Computed values

r2SCAN run on amorphous ternary oxide containing gallium and zinc in a mole ratio of 2 to 1, Ga atom (bonded to 4 O at 1.82 to 1.96 Å), defect-free quenched configuration #3 (remark: such values missed their lab check; a learned potential made the glass) finished: ⁷¹Ga quadrupole coupling C_Q (eQV_zz/h) = 18.1 MHz, quadrupole asymmetry parameter η = 0.81